monoclinic ordered Cd₀.₄Zn₀.₆O (No. 8), +1.2% [100] uniaxial strain by r2SCAN => energy relative to the unstrained cell 0.708 meV/atom, uniaxial stress, positive in tension 1.433 GPa
rhombohedral AlBr₆InRa (No. 146) by SOGGA (remark: doubtful) => hole mass (harmonic mean over directions) 2.164 m_e
monoclinic Cl₃FH₂Na₂ (No. 6) by G0W0+BSE => binding energy of the lowest direct exciton 1.059 eV, energy of the lowest bright exciton 7.320 eV, refractive index at 589 nm with excitons 1.578
rhombohedral C₂Nb₂V (No. 166) by r2SCAN => resistivity from phonons at 300 K (in the basal plane) 19.23 μΩ cm, resistivity from phonons at 300 K (along c) 15.63 μΩ cm, electron-phonon coupling constant λ 0.384, electrons' mean free path at 300 K 7.632 nm
trigonal As₂BaLaNi₂ (No. 164) by PBEsol => elastic constant C33 122.6 GPa, elastic constant C44 38.70 GPa, Poisson's ratio (Hill average) 0.301, longitudinal speed of sound in a polycrystal 4.410 km/s, transverse speed of sound in a polycrystal 2.352 km/s, elastic Debye temperature 281.4 K
monoclinic Pd₃PtSn₄ (No. 6) by revTPSS (remark: doubtful: it includes the strain energy of another functional's geometry) => energy of formation -0.61 eV/atom
hexagonal ordered ScTe₀.₅Se₀.₅ (No. 187) by PBEsol+SOC (remark: doubtful: it includes the strain energy of another functional's geometry) => energy of formation -1.41 eV/atom
orthorhombic Al₃As₃GaSb (No. 25) by PBEsol => shear modulus (Hill average) 37.22 GPa, Young's modulus (Hill average) 94.05 GPa, highest zone-centre vibration of the computed cell 365.1 cm⁻¹, energy of mixing from GaAl3As4 and GaAl3Sb4 in the Pmm2 structure 10.77 meV/atom, Poisson's ratio (Hill average) 0.263, Vickers hardness (empirical estimate) 5.620 GPa
tetragonal MoPtW₂ (No. 123) by PET-OMAD-S (machine-learned potential) (remark: without LO-TO splitting) => top optical phonon 213 cm-1
hexagonal LuNaO₂ (No. 194), P = 6 GPa by PBEsol (remark: without LO-TO splitting) => top optical phonon 532 cm-1
KC2S2 (I4/mmm) by PBEsol => static permittivity 6.3
hexagonal Al₃CuPt₂Y₃ (No. 189) by PBEsol => energy of formation -0.91 eV/atom